First-principles data

[PW91] Sn2MgCd3O8 (space group Pm, #6), -1% isotropic strain within the (100) plane: electron effective mass = 0.18 m0
[PBE+D3(BJ)] SnZnO2 (space group P4mm): electron effective mass = 0.47 m0
[WC] Pb3ZrTi2O9 (space group Cm) (remark: doubtful): electron effective mass = 0.81 m0
[LDA] GaRbO2 (space group Fd-3m, #227), -2% isotropic strain within the (001) plane: electron effective mass = 0.31 m0
[PBE] LaBaLiTeO6 (space group F-43m, #216), under 4 GPa: electron effective mass = 0.89 m0
[r²SCAN] ZnK4Sb2 (space group C2221, #20): electron effective mass = 0.22 m0
[r2SCAN+rVV10] monoclinic silver orthovanadate, -2.25% isotropic strain within the (001) plane: electron effective mass = 1.37 m0
[TPSS] B3Al2Sb5 (space group C2): electron effective mass = 0.30 m0
[PBEsol] HfZrSr2O6 (space group Amm2, #38), under 4 GPa: electron effective mass = 0.54 m0
[GLLB-SC] CaSrTi2O6 (space group P4mm), +3% biaxial strain in the (001) plane: electron effective mass = 0.86 m0
[LDA] Al6P5As (space group Pmm2, #25) (remark: doubtful): electron effective mass = 0.30 m0
[PBEsol] Ge3Si3N8 (space group C2), on the lattice of Zr3Si3N8: electron effective mass = 0.24 m0
[PW91] Cd3PbSe2Te2 (space group Cm, #8): electron effective mass = 0.23 m0
[GFN1-xTB (tight binding)] beta-silicon nitride (space group P63/m, #176), -0.5% isotropic strain within the (10-10) plane: electron effective mass = 1.25 m0 [experiment: Si3N4 (amorphous): electron mass = 0.5 m_e (film, approximate value)]
[r²SCAN] Al2ScInN4 (space group Cm, #8): electron effective mass = 0.28 m0
[PBE] CsLiPb2Cl6 (space group P4/mmm), at 3 GPa (remark: doubtful): electron effective mass = 0.31 m0
[PBE] Mg2Pb2SeTe3 (space group Fmm2): electron effective mass = 0.45 m0
[PBEsol] wurtzite CdS (space group P63mc), +6.75% shear strain between [0001] and [1-100]: electron effective mass = 0.12 m0 [experiment: unstrained CdS (wurtzite, P63mc): electron mass = 0.21 m_e (300 K)]
[PBEsol] titanium orthosilicate (TiSiO4) (space group Cmmm, #65): electron effective mass = 0.81 m0
[PBEsol] Cd2SiGeO6 (space group R-3, #148): electron effective mass = 0.22 m0
[PBEsol+D3(BJ)] potassium hexabromoselenate (K2SeBr6) (space group Fm-3m, #225), uniaxial strain ∥ [110]: -2% (remark: doubtful): electron effective mass = 0.24 m0
[LDA] AlBN2 (space group R3m, #160): electron effective mass = 0.41 m0
[PBE] Ta2LiRbO6 (space group Amm2, #38), -2% isotropic strain within the (001) plane: electron effective mass = 0.51 m0
[PBEsol] Hf3Zr3N4O6 (space group Cm), +1.5% shear strain between [001] and [100]: electron effective mass = 1.00 m0